DFT results

compound & symmetry & method & volume per atom [A^3/atom] \\
\hline
VFe4CoSi2 & R3m & DFT (r2SCAN) & 11 \\
RuBe2 & P-62m & DFT (r2SCAN) & 10 \\
HfTiSn2O6 & R3m & DFT (r2SCAN) & 13 \\
ordered AlSb0.25As0.75 & Pmn21 & r2SCAN+rVV10 & 24 \\
MgMnO3 & Cmcm & r2SCAN+U & 9 \\
Cd2InAlSb2Te2 & C2 & r2SCAN+rVV10 & 33 \\
Cs2Se2S & Pmn21 & DFT (r2SCAN) & 37 \\
Th2Bi3Te & P4mm & r2SCAN+rVV10 & 32 \\
Sc4Si3 & I-43d & DFT (r2SCAN) & 20 \\
La3BiThO4Te & Pm & hybrid DFT (HSE06) & 22 \\
MgMn(CN2)2 & R-3m & DFT (r2SCAN) & 11 \\
AlSnF5 & C2/m & DFT (r2SCAN) & 14 \\
Cs3Sc(BO3)2 & P21/c & DFT (r2SCAN) & 19 \\
YAuS2 & R-3m & DFT (r2SCAN) & 27 \\
LaVSb3 & Pbcm & r2SCAN+rVV10 & 26 \\
NaTlBi4 & Pmmm & r2SCAN+rVV10 & 31 \\
K3NaGa4O8 & P21 & DFT (r2SCAN) & 15 \\
Na2S3 & C2/c & r2SCAN+rVV10 & 22 \\
ordered Ba0.5Ca0.5N2 & C2/m & DFT (r2SCAN) & 16 \\
K4Sr28Sn11Bi28 & P222 & r2SCAN+rVV10 & 39 \\
Pd2Al2GeSi & Pnma & DFT (r2SCAN) & 17 \\
Mg2Nb3AlB12 & P6/mmm & DFT (r2SCAN) & 9 \\
RbTeO3 & Cc & DFT (r2SCAN) & 18 \\
FeRhO3 & R3c & r2SCAN+U & 10 \\